DFT results

* Pt-Pd compound Pt3Pd in Cmmm, no. 65, +1% strain applied along the [100] axis: DFT (LDA) calculated band gap 0.00 eV
* AlBNAs in P-6m2, -0.5% biaxial strain in the (0001) plane: HSE06@PBE calculated band gap 1.00 eV